Crystal	Case	Functional	Remark	Result
bare cubic TaN(100), distorted	reaction MoCl5 → MoCl4* + Cl* at a full inhibitor layer of pyridine (bound by pyridine → C5H4N* + ½ H2; 5.2 per nm²), 1.54 nm² of surface per supercell	rev-vdW-DF2//r2SCAN+rVV10	not checked against measurements; a product has no bond to the surface, and might desorb; its electronic state is in doubt; the ideal slab's distortion is peculiar to this cell; the reference layer relaxed to a lower form	final-state energy with products adsorbed, relative to reactants at infinite separation -0.91 eV
hydroxylated monoclinic ZrO2(-111), with 4.5 bridging OH per nm², carrying the product of Ru(chd)(CO)3 → Ru(chd)(CO)2* + CO	reaction Ru(chd)(CO)2* + H2 → Ru(chd)(CO)2(H2) (which leaves the surface), 1.33 nm² slab cell, gas phase at 10 Pa	transition-state theory on optB88-vdW//r2SCAN+rVV10	not checked against measurements	lg(r_net / s⁻¹) per site, competing pathways excluded, T = 150 °C -4.1; lg(r_net / s⁻¹) per site, competing pathways excluded, T = 250 °C -2.4; lg(r_net / s⁻¹) per site, competing pathways excluded, T = 350 °C -1.3; lg(r_net / s⁻¹) per site, competing pathways excluded, T = 450 °C -0.5
bare TiN(100)	reaction [C6H5N]H* + AlH3(NMe3) → [C6H5N]AlH2(NMe3)* + H2 (AlH3(NMe3) = trihydrido(trimethylamine)aluminium) at a full inhibitor layer of aniline (bound by aniline → C6H6N* + ½ H2; 4.5 per nm²), 1.78 nm² cell	rev-vdW-DF2//r2SCAN+rVV10	not checked against measurements	TS energy relative to separated reactants 2.04 eV; final-state energy with products adsorbed, relative to reactants at infinite separation 1.10 eV; reaction energy from the separated reactants to the separated products 0.84 eV
Mo (110), bare	reaction ZnEt2 → C4H9Zn* + H* (by C-H scission; ZnEt2 = diethylzinc) at a full inhibitor layer of butanethiol (bound by BuSH → C4H9S* + ½ H2; 5.9 per nm²), less one molecule per cell,, 1.54 nm² of surface per supercell	r2SCAN+rVV10	not checked against measurements; other bonds change too	final-state energy with products adsorbed, relative to reactants at infinite separation -1.99 eV
amorphous MoO3 with an OH density of 4.1 nm⁻², as a model of native Mo oxide	reaction O-H* + Ru(EtCp)2 → O-Ru(EtCp)* + EtCpH (Ru(EtCp)2 = bis(ethylcyclopentadienyl)ruthenium) at a full inhibitor layer of ethanol (bound by EtOH + OH* → C2H5O* + H2O; 3.4 per nm²), less one molecule per cell,, 1.46 nm² slab cell, gas phase at 10 Pa	transition-state theory on rev-vdW-DF2//r2SCAN+rVV10	not checked against measurements; a structure isn't fully relaxed; from a constrained structure, not a true saddle; one patch of a glass that a learned potential made; the adsorbed precursor is ionized, so this holds only at about one per cell; with estimated vibrations	lg(r_net / s⁻¹) per site, competing pathways excluded, T = 150 °C -10.9; lg(r_net / s⁻¹) per site, competing pathways excluded, T = 250 °C -9.1; lg(r_net / s⁻¹) per site, competing pathways excluded, T = 350 °C -7.8
amorphous HfO2 with 6.7 OH/nm²	reaction Hf(NMe2)4 → HfC8H24N4(H)* (in which the surface's O-H bond parts, with what it took from the surface in brackets; Hf(NMe2)4 = tetrakis(dimethylamido)hafnium) at a full inhibitor layer of FC6H4NH2 (bound by FC6H4NH2 + OH* → C6H5NF* + H2O; 3.3 per nm²), 1.19 nm² of surface per supercell	r2SCAN+rVV10	one patch of a glass that a learned potential made	N–H distance between the reacting atoms in the transition state 1.34 Å; O–H distance between the reacting atoms in the transition state 1.21 Å
Pt (111), bare	tetraisopropoxohafnium adsorbed, 1.67 nm² of surface per supercell	r2SCAN+rVV10	its electronic state is in doubt	μ_cell(after adsorption) − μ_cell(before adsorption), positive for the positive end outward 0.84 e Å; ΔΦ -0.91 eV; vibrational zero-point term in the adsorption energy -0.04 eV; entropy of adsorption in the harmonic approximation at 250 °C and 1 bar -265 J/(mol K)
Cu (100), bare	MoCl5 adsorbed on a full inhibitor layer of aniline (bound by aniline → C6H6N* + ½ H2; 3.9 per nm²), 1.01 nm² slab cell, gas phase at 10 Pa	transition-state theory on optB88-vdW//r2SCAN+rVV10	not checked against measurements; it binds more strongly between the inhibitors; rates may be too high at low temperature; the adsorbed precursor is ionized, so this holds only at about one per cell; with estimated vibrations	common logarithm of the fraction of sites occupied by the intact molecule at equilibrium at 400 °C, disregarding reactions -4.5